Calculated properties

Compound, Space group, System, Method, Bulk modulus [GPa]
Li2RaSiSe4, No. 121, using the Li2RaGeSe4 cell parameters, GGA-PBEsol, 33
LaCo2Zn2 intermetallic, No. 139, using the LaPt2Zn2 cell parameters, HSE, 53
MgSnTe2 (magnesium tin telluride), No. 129, -, PET-OMAD-S (machine-learned potential), 46
Cs2KIrO6 (cesium potassium iridium oxide), No. 225, -, DFT-LDA, 57